amorphous InGaZnO₄ generated with a cooling rate of 270 K/ps, O atom (bonded to 2 In, 1 Ga and 1 Zn; to 1 In, 1 Ga and 1 Zn without the defect; 2.70 Å from the defect) at interstitial H (charge -1; as H on metal; nearest metals In at 1.8 Å, In at 1.9 Å, In at 2.6 Å, Zn at 3.2 Å and In at 3.6 Å) | DFT-r2SCAN (remark: not checked against measurements; a learned potential made the glass; usually not the lowest form at this charge; without the cell's charged background, about 0.2 eV higher per unit of positive charge; with the core hole its sign may differ) | initial-state contribution to the O 1s binding energy shift from the average over O atoms in the defect-free film 0.04 eV | change in the atom's initial-state O 1s binding energy on introducing the defect 0.11 eV